DFT results

Compound, Symmetry, System, Theory, Remark, Result
Ba₆PtS₅, "C2/m, #12", temp. 300 K, r2SCAN+rVV10, -, κ_ph 3.4 W/(m K); phonon thermal conductivity of the isotopically pure crystal 3.5 W/(m K); phonon thermal conductivity for a grain size of 100 nm 1.9 W/(m K); lattice thermal diffusivity α_L 2.8 mm²/s; volumetric heat capacity at constant volume 1.23 MJ/(m³ K); heat-capacity-weighted anharmonic phonon linewidth as a percentage of frequency 1.9
AlB2-type TiB2, P6/mmm, at 600 K, r2SCAN meta-GGA, "metallic, and in good metals electrons carry most of the heat; by r2SCAN, their part is 110 W/(m K) at 300 K; the lattice part leaves out scattering by electrons, so may be too high", κ_ph 57 W/(m K); phonon thermal conductivity of the isotopically pure crystal 64 W/(m K); phonon thermal conductivity for a grain size of 100 nm 29 W/(m K); lattice thermal diffusivity α_L 14 mm²/s; volumetric heat capacity at constant volume 4.15 MJ/(m³ K); heat-capacity-weighted anharmonic phonon linewidth as a percentage of frequency 0.93
SrGeF, "R-3m, #166", temp. 600 K, r2SCAN meta-GGA, -, κ_ph 3.2 W/(m K); phonon thermal conductivity of the isotopically pure crystal 3.3 W/(m K); phonon thermal conductivity for a grain size of 100 nm 2.6 W/(m K); lattice thermal diffusivity α_L 1.7 mm²/s; volumetric heat capacity at constant volume 1.95 MJ/(m³ K); heat-capacity-weighted anharmonic phonon linewidth as a percentage of frequency 5.0
CrTiVSe₄, "Cm, #8", temp. 600 K, r2SCAN meta-GGA, -, lattice thermal conductivity κ_L in the a direction 2.5 W/(m K); lattice thermal conductivity along the b axis 3.5 W/(m K); lattice thermal conductivity along the c axis 2.8 W/(m K)
Ba₃MgTaNbO₉, "P3m1, #156", temp. 300 K, r2SCAN meta-GGA, -, lattice thermal conductivity κ_L in the a direction 5.3 W/(m K); lattice thermal conductivity along the b axis 5.3 W/(m K); lattice thermal conductivity along the c axis 4.7 W/(m K)
Ba₃YInS₆, "R-3c, #167", temp. 600 K, r2SCAN+rVV10, -, lattice thermal conductivity κ_L in the a direction 0.96 W/(m K); lattice thermal conductivity along the b axis 0.96 W/(m K); lattice thermal conductivity along the c axis 1.4 W/(m K)
CsHoS₂, "R-3m, #166", temp. 600 K, r2SCAN+rVV10, -, lattice thermal conductivity κ_L in the a direction 2.1 W/(m K); lattice thermal conductivity along the b axis 2.1 W/(m K); lattice thermal conductivity along the c axis 1.4 W/(m K)
CoAsS, "P2₁3, #198", temp. 300 K, r2SCAN meta-GGA, -, κ_ph 29 W/(m K); phonon thermal conductivity of the isotopically pure crystal 29 W/(m K); phonon thermal conductivity for a grain size of 100 nm 15 W/(m K); lattice thermal diffusivity α_L 12 mm²/s; volumetric heat capacity at constant volume 2.50 MJ/(m³ K); heat-capacity-weighted anharmonic phonon linewidth as a percentage of frequency 0.23